Simulation summary

Compound; Case; Functional; Remark; Result
α-cristobalite SiO2(101) with 4.9 single silanols per nm²; "reaction O-GaMe2* + O3 → O-GaMe(CH2-OOOH)* (oxidant's insertion; following O-H* + GaMe3 → O-GaMe2* + CH4; the grafted Ga is bonded to one O and one OH of the surface), 1.63 nm² cell"; HSE06-D3(BJ)//r2SCAN+rVV10; not checked against measurements; "product energy referenced to the separated reactants -2.14 eV; best-site reaction energy, separated reactants to product (best of the sites found) -2.27 eV"
W(110) with 3.5 F/nm² on the terrace; etch step *WO2 + *F → WO2F(g) (the W is an adatom, and takes F from the terrace), cell area 1.13 nm²; RPBE//r2SCAN+rVV10; "not checked against measurements; the open-shell product is less sure"; "ΔE to the separated products 3.52 eV; desorption energy (E_des) of the gas-phase product 3.80 eV"
clean (0001) facet of Ru; "reaction Hf(MeCp)2Me(OMe) → C14H19HfO* + H* (by C-H scission; Hf(MeCp)2Me(OMe) = methoxo(methyl)bis(methylcyclopentadienyl)hafnium) at a full inhibitor layer of butanal (bound by butanal → C4H7O* + ½ H2; 3.8 per nm²), supercell area of 1.57 nm²"; rev-vdW-DF2//r2SCAN+rVV10; "not checked against measurements; a product has no bond to the surface, and might desorb; the inhibitors move aside, over an unknown barrier"; E(adsorbed products) − E(separated reactants) 0.75 eV
H loss from adsorbed Mo(NH3)Cl2 to give Mo(NH2)Cl2* and H* on β-Mo2N(001) with Mo/N termination; -; RPBE//rev-vdW-DF2; this method puts whole depositions too far uphill; ΔE of reaction with adsorbates at infinite separation -0.12 eV
the reaction TiF* + H* → Ti* + HF* on Si-terminated C49-TiSi2(021) (axes a < c < b); -; optB88-vdW//rev-vdW-DF2; this method puts whole depositions too far uphill; ΔE of reaction with adsorbates at infinite separation 2.43 eV
amorphous HfO2 with 6.7 OH per nm²; "reaction [CH3S]* + Hf(NMe2)4 → NMe2* + [CH3S]Hf(NMe2)3 (Hf(NMe2)4 = tetrakis(dimethylamido)hafnium) at a full inhibitor layer of methanethiol (bound by MeSH + OH* → CH3S* + H2O; 3.3 per nm²), less one molecule per cell,, 1.19 nm² cell"; optB88-vdW//r2SCAN+rVV10; "not checked against measurements; one patch of a glass that a learned potential made"; reaction energy from the separated reactants to the separated products 0.21 eV
c-[C(O)CCHCHCCHCHCH2]* → CCHCHCCHCHCH2CO* on Rh(211); -; RPBE//rev-vdW-DF2; not checked against measurements; ΔE of reaction with adsorbates at infinite separation -1.10 eV
Mo(C6H6)(CO)3* dissociation into Mo(C6H6)(CO)2* and CO* on O-precovered Mo(110) (11.4 O/nm²); A = 1.75 nm²; optB88-vdW//rev-vdW-DF2; "this method puts whole depositions too far uphill; the layer rearranges into a higher form than its reference, and a lower one may exist; the layer has a lower arrangement that the search missed"; ΔE of reaction with adsorbates at infinite separation -0.97 eV
β-Si3N4(0001) with 6.0 OH/nm² and 6.0 NH/nm²; reaction O-H* + HfCp(OMe)3 → O-Hf(OMe)3* + CpH (HfCp(OMe)3 = (cyclopentadienyl)trimethoxohafnium), supercell area of 1.50 nm²; r2SCAN+rVV10; "not checked against measurements; the slab has a lower form"; "E(adsorbed products) − E(separated reactants) -0.88 eV; reaction energy from the separated reactants to the separated products -0.40 eV; net reaction energy with reactants and products at infinite separation and the surface annealed -0.52 eV; product desorption energy 0.48 eV"
CC(O)O(ads) → CO2(ads) + C(ads) on Ir(111); -; r2SCAN+rVV10//rev-vdW-DF2; not checked against measurements; ΔE of reaction with adsorbates at infinite separation -0.23 eV
Al(CH3)2ClI(a) → Al(CH3)2I(a) + Cl(a) on the Al-terminated (110) face of Al3Ti; -; rev-vdW-DF2; "this method puts whole depositions too far uphill; an adsorbate has partly split"; ΔE of reaction with adsorbates at infinite separation -0.01 eV
amorphous Ta2O5 surface bearing 4.7 OH groups per nm²; "reaction [C2H3O2]H* + HfCl4 → [C2H3O2]HfCl3* + HCl at a full inhibitor layer of acetic acid (bound by AcOH + OH* → C2H3O2* + H2O; 3.9 per nm²), supercell area of 1.27 nm²"; optB88-vdW//r2SCAN+rVV10; "not checked against measurements; one patch of a glass that a learned potential made; the slab has a lower form"; "E(adsorbed products) − E(separated reactants) -0.85 eV; reaction energy from the separated reactants to the separated products -0.55 eV"
bare cubic TaN(100), distorted; "reaction BuPO3H2 → O2P(OH)Bu* + H* (by O-H scission, with the H going to the surface's N; BuPO3H2 = butylphosphonic acid), supercell area of 1.54 nm²"; rev-vdW-DF2//r2SCAN+rVV10; "not checked against measurements; a structure isn't fully relaxed; its electronic state is in doubt; the ideal slab's distortion is peculiar to this cell"; E(adsorbed products) − E(separated reactants) -3.06 eV
loss of one H atom from adsorbed CH3CCH to the Al/Ir-terminated IrAl(110) surface, leaving CH2CCH* and H*; -; RPBE//rev-vdW-DF2; not checked against measurements; ΔE of reaction with adsorbates at infinite separation 0.16 eV
the reaction Al(Me-amd)Cl* → AlCl* + Me-amd* on Al/Sc-terminated Al3Sc(111); Me-amd: N,N'-dimethylacetamidinate; r2SCAN+rVV10//rev-vdW-DF2; this method puts whole depositions too far uphill; ΔE of reaction with adsorbates at infinite separation 0.12 eV
the reaction Al(CH3)(Cp)* → Al(Cp)* + CH3* on Al-terminated RuAl(100); -; r2SCAN+rVV10//rev-vdW-DF2; this method puts whole depositions too far uphill; ΔE of reaction with adsorbates at infinite separation 0.70 eV
CH2OH(a) → CHOH(a) + H(a) on the Al-terminated (110) face of Al3Ta; -; RPBE//rev-vdW-DF2; not checked against measurements; ΔE of reaction with adsorbates at infinite separation 1.28 eV
amorphous Al2O3 surface bearing 7.2 OH groups per nm²; "reaction [C2H3O2]* + Ru(tmm)(CO)3 → [C2H3O2]Ru(tmm)(CO)2* + CO (Ru(tmm)(CO)3 = tricarbonyl(trimethylenemethane)ruthenium) at a full inhibitor layer of acetic acid (bound by AcOH + OH* → C2H3O2* + H2O; 5.4 per nm²), less one molecule per cell,, supercell area of 1.11 nm²"; r2SCAN+rVV10; "not checked against measurements; one patch of a glass that a learned potential made; the reference layer relaxed to a lower form; the slab has a lower form"; "E(adsorbed products) − E(separated reactants) 0.66 eV; reaction energy from the separated reactants to the separated products 0.89 eV"